formula, symmetry, system, method, remark, result
Sr4PBiS, I4mm, at 1 GPa, optB86b-vdW, -, "calculated direct gap E_g,dir 0.544 eV"
SnAsTe3, P21/m, -, rev-vdW-DF2, -, enthalpy of formation -0.09 eV per atom
Mg4La4BiSb3O2, Amm2, -, optB86b-vdW, -, DOS near E_F (about ±0.4 eV) 0.475 states/eV per atom
WMo3S2Te6, Imm2, +1% biaxial strain in the (010) plane, MS2, doubtful, direction-averaged hole mass m_h (harmonic mean) 1.344 mₑ
VPd2, Immm, -2% (010) biaxial strain, PET-MAD-S 1.6 (machine-learned potential), -, E_strain 6.974 meV per atom; half-trace of the in-plane stress tensor (compression negative) -4.143 GPa
Mg2AgAuS4, Cmmm, -, DFT-r2SCAN, doubtful: the gap is so narrow that the bands may be inverted, direction-averaged hole mass m_h (harmonic mean) 0.663 mₑ
Hf2TaRu, P4/mmm, -, DFT-PBEsol, -, softest optical mode frequency at q = 0 (negative if unstable) 99.67 cm-1
WTiS2Se2, P-6m2, +2.4% (0001) biaxial strain, r²SCAN+D3(BJ), "doubtful: the average over energy may be far from the value at the Fermi level itself, and can even change the other way", DOS near E_F (about ±0.2 eV) 0.503 states/eV per atom
TiCoCuNi, F-43m, -, DFT-HSE06, without LO-TO splitting, highest-frequency Γ mode without LO–TO splitting 254 cm-1
ScZn4As2, P42/mnm, -, MACE-MPA-0 (machine-learned potential), -, c11 47.03 GPa; c12 69.11 GPa; c13 47.78 GPa; c33 91.29 GPa; c44 -27.16 GPa
Sc4CoAg3, P4/mmm, "uniaxially strained by +3.6% along [001], zero transverse strain", PET-OMat-S (machine-learned potential), -, "E_strain 7.881 meV per atom; σ (uniaxial, tension positive) 3.480 GPa"
ordered Ga0.8Al0.2P0.6As0.4, Imm2, -, DFT (LDA), doubtful: it includes the strain energy of another functional's geometry, enthalpy of formation -0.40 eV per atom
Rh7Au2, P-31m, -, DFT-HSE06, -, DOS near E_F (about ±0.2 eV) 0.924 states/eV per atom
C2H5N11O2, P-1, -, HSE06+D3, -, calculated band gap 3.32 eV
KBi2NbSe6, C2/m, -, r²SCANh, doubtful, calculated band gap 0.73 eV
Ba6InAu, I4/mmm, -, DFT-HSE06, -, calculated band gap 0.00 eV